Computed values

Q: What does rev-vdW-DF2 give for a 2D sheet of CoCl2 (cobalt(II) chloride) (two layers, parallel, Cl over a deeper Cl)?
A: The unit cell dimension a is 3.476 angstrom, the mean NN distance is 2.415 angstrom, the vertical distance between the top and bottom atoms is 8.422 angstrom and the center-to-center interlayer distance is 5.732 angstrom.

Task: estimate the PBEsol result for V3Ni (Pm-3n).
Answer: unit cell dimension a 4.621 angstrom, density 7.119 g/cm³, mean NN distance 2.379 angstrom and mean interatomic distance between nickel and its 12 nearest neighbouring atoms 2.583 angstrom
Experimentally, it has a = 4.701 Å (cubic).

Q: What does PBEsol give for trigonal AuNiPdGe (P3m1)?
A: The unit cell dimension a is 2.870 angstrom, the c-axis length is 8.213 angstrom, the density is 12.32 g/cm³, the mean NN distance is 2.521 angstrom and the mean interatomic distance between germanium and its 3 nearest neighbouring atoms is 2.339 angstrom.

Q: What does rev-vdW-DF2 give for a 2D sheet of WSeTe (two layers, turned 180°, Te over Se)?
A: The unit cell dimension a is 3.415 angstrom, the mean NN distance is 2.615 angstrom, the vertical distance between the top and bottom atoms is 10.95 angstrom and the center-to-center interlayer distance is 7.436 angstrom.